At the PBEsol ΔSCF on r²SCAN+rVV10 geometries level, a surface Ru atom (bonded to H and 9 Ru, and to Si of the adsorbate; 1.1 Å below the adsorbate-free surface's top heavy atom) beside reacted SiH2(NHtBu)2 (split into C8H20N2Si (on O and Ru) and 2 × H (on Ru)) on Ru(0001), with a quarter layer of O in hcp hollows (2×2) (coverage 0.57 per nm²) (remark: its lab check passed, but had no case like this; other products may be lower) shows a Ru 3d5/2 core-level binding energy (CLBE, Fermi-level reference, aligned to one measured peak) of 279.66 eV and a Ru 3d5/2 binding energy shift relative to the substrate peak of -0.33 eV.